DFT results

monoclinic HfO2 (P21/c), Y on Hf's site next to a vacancy of O by HSE06 (remark: the host may rearrange around Y_Hf(+1)) -> association energy (Fermi level at the host's own trapped hole's level, positive means attraction) 0.27 eV
gallium nitride, (Mn(Ga)–Ga(i)) defect complex by HSE06 (remark: Mn_Ga–Ga_i(+2) has rearranged away from the named sites) -> association energy (Mn(Ga)^{-} + Ga(i)^{3+} -> (Mn(Ga)-Ga(i))^{2+}, positive means attraction) 3.66 eV
monoclinic zirconium dioxide, (V(Zr)–H(i)) defect complex by HSE06 (remark: the host may rearrange around v_Zr–H_i(0); the host may rearrange around v_Zr(-1); v_Zr can rearrange into a lower defect) -> association energy (V(Zr)^{-} + H(i)^{+} -> (V(Zr)-H(i))^{0}, positive means attraction) 1.56 eV
α-quartz silica (P3_221), (Al(Si)–F(O)) defect complex by HSE06 -> association energy (Al(Si)^{0} + F(O)^{+} -> (Al(Si)-F(O))^{+}, positive means attraction) 0.94 eV, association energy (Al(Si)^{-} + F(O)^{+} -> (Al(Si)-F(O))^{0}, positive means attraction) 2.18 eV, association energy (Al(Si)^{-} + F(O)^{-} -> (Al(Si)-F(O))^{2-}, positive means attraction) -0.91 eV